Simulation summary

1. Cd1 Co2 Se4 (No. 227): r2SCAN E_hull 52 meV/atom, E_coh 3.36 eV atom⁻¹, volumetric mass density 6.50 g cm⁻³
2. C₁₁H₁₄O₅ (No. 4): r2SCAN+rVV10 E_hull 210 meV/atom, E_coh 4.76 eV atom⁻¹, volumetric mass density 1.48 g cm⁻³
3. Ca2 Ge2 Pd1 (No. 12): r2SCAN mean imaginary dielectric constant ε₂ due to interband transitions at wavelengths of 800 to 2500 nm 17
4. Na2CuPuCl8 (P-1): r2SCAN+rVV10 shifted to the HSE06 gap calculated optical absorption onset relative to Eg 0.22 eV, photon energy at which the direct absorption coefficient reaches 10 μm⁻¹ 3.62 eV, direct absorption coefficient at 589 nm 0.00 per μm, theoretical maximum power conversion efficiency of a 0.5 μm thick solar cell from direct absorption 11.1 %